DFT results

DFT-r2SCAN gives the (02-21) surface of ZrNb2Fe4Ni (space group R3m) a specific surface energy of 2.36 J m⁻². DFT-r2SCAN predicts that the (010) surface of Fe5Ir7 (space group Cmmm) has a specific surface energy of 2.82 J m⁻². DFT-r2SCAN gives the (11-1) surface of AgOF (space group P-1) a specific surface energy of 0.24 J m⁻². DFT-PBEsol gives the (20-21) surface of Mn2B5 (space group P63/mmc) (spin polarization neglected) a specific surface energy of 3.49 J m⁻². DFT-r2SCAN predicts that the (310) surface of YCo4Si2 (space group P42/mnm) has a specific surface energy of 1.84 J m⁻². DFT-r2SCAN gives the (110) surface of CuRh2Se4 (space group Fd-3m) a specific surface energy of 0.83 J m⁻². r²SCAN+rVV10 predicts that the (105) surface of Cu3BeTe4 (space group I-42m) has a specific surface energy of 0.58 J m⁻². DFT-r2SCAN gives the (11-1) surface of Cu4Ti3O8 (space group P2/m) a specific surface energy of 0.66 J m⁻². DFT-r2SCAN predicts that the (101) surface of K8Pb2O7(O2) (space group P1) has a specific surface energy of 0.34 J m⁻². DFT-r2SCAN predicts that the (01-1) surface of La3Mg6Sb7O28 (space group P-1) (remark: perhaps lowered by a distortion) has a specific surface energy of 1.35 J m⁻². DFT-r2SCAN gives the (20-21) surface of Mn2Fe3Ge (space group P63/mmc) a specific surface energy of 1.83 J m⁻². r²SCAN+rVV10 gives the (001) surface of Ni4Pd (space group I4/mmm) a specific surface energy of 2.36 J m⁻². r²SCAN+rVV10 predicts that the (11-20) surface of Tl4In2Se5 (space group P31m) has a specific surface energy of 0.42 J m⁻². DFT-r2SCAN gives the (110) surface of Sn2TcO6 (space group Pbcn) a specific surface energy of 1.56 J m⁻². DFT-r2SCAN predicts that the (100) surface of AgCu7Ir8Re8S32 (space group I-42m) has a specific surface energy of 0.85 J m⁻². DFT-r2SCAN predicts that the (111) surface of Mn2NiZn (space group Fm-3m) has a specific surface energy of 1.73 J m⁻². DFT-r2SCAN gives the (100) surface of MgZn7Co16S32 (space group P-43m) (spin polarization neglected) (remark: may be polar) a specific surface energy of 1.07 J m⁻². DFT-r2SCAN gives the (110) surface of Mo2B2O9 (space group Pm) (remark: may be polar) a specific surface energy of 0.41 J m⁻². r²SCAN+rVV10 gives the (101) surface of PdTe15O31 (space group P1) a specific surface energy of 0.57 J m⁻². DFT-PBEsol gives the (110) surface of LaScCo2C2 (space group P21) (spin polarization neglected) a specific surface energy of 1.48 J m⁻². DFT-r2SCAN predicts that the (10-13) surface of SrBeSi (space group P63/mmc) has a specific surface energy of 1.07 J m⁻². DFT-r2SCAN predicts that the (121) surface of ScFe4Si2 (space group Pnnm) has a specific surface energy of 2.16 J m⁻². r²SCAN+rVV10 gives the (011) surface of GaSe (space group P21/c) a specific surface energy of 0.45 J m⁻². DFT-r2SCAN gives the (10-11) surface of Co2ZnGe (space group P-6m2) a specific surface energy of 1.14 J m⁻².